Computed values

Q: What does PBEsol give for Sc4PdNi3 (R-3m)?
A: The ΔE_f is -0.59 eV/atom.

Q: What does HSE06 give for orthorhombic Ba₄SbAsH₂ (Imma)?
A: The ΔE_f is -1.01 eV/atom.

Task: estimate the LDA result for BaSrPt (F-43m) (remark: doubtful: it includes the strain energy of another functional's geometry).
Answer: ΔE_f -0.59 eV/atom

Q: What does PBEsol give for SnSi3C2Ge2 (Fmm2)?
A: The ΔE_f is 0.31 eV/atom.

Q: What does r2SCAN give for rhombohedral Na₃Bi₃ZrS₈ (R3̄m)?
A: The ΔE_f is -1.07 eV/atom.

Q: What does SevenNet-0 (machine-learned potential) give for tetragonal scandium niobate (ScNbO₄) (I4₁/a)?
A: The ΔE_f is -3.00 eV/atom.

Task: estimate the r2SCAN result for cubic U₄Pd₃PtAu₁₆ (P4̄3m) (remark: doubtful: it includes the strain energy of another functional's geometry).
Answer: ΔE_f -0.28 eV/atom

Q: What does r2SCAN give for Hf5TaRu6 (Immm)?
A: The ΔE_f is -0.78 eV/atom.

Q: What does OFR2 give for monoclinic CsK₂HSe₂O₈ (Cm)?
A: The ΔE_f is -1.27 eV/atom.

Q: What does PET-OMat-S (machine-learned potential) give for monoclinic Cd₃Al₂GaAs₃Se₃ (Cm)?
A: The ΔE_f is -0.50 eV/atom.

Task: estimate the PBEsol result for CoPt2Cu (R-3m).
Answer: ΔE_f -0.07 eV/atom

Task: estimate the PBEsol result for Ga5BAs6 (Pm).
Answer: ΔE_f -0.18 eV/atom